Simulation summary

* CSi9 (I-4m2), P substituting for Si (site 1 of 5), 1 in 45: PBE a 3.727 Å, c 26.27 Å, ⟨d⟩ from the doped site to its 4 NNs 2.377 Å, change in average atomic volume 0.361 %
* CuBiOTe (P4/nmm, No. 129), (100) face, 6.0 Å thick film: PBEsol (remark: doubtful) work function Φ 3.6 eV
* HfTiSe4 (P-3m1): r2SCAN+rVV10 (remark: doubtful: the average over energy may be far from the value at the Fermi level itself, and can even change the other way) DOS within ~0.4 eV of EF 0.162 states/eV per atom
* SrIn2P2 (P63/mmc, No. 194), (11-20) face, 8.2 Å thick film: PBEsol γ_surf 0.8 J m-2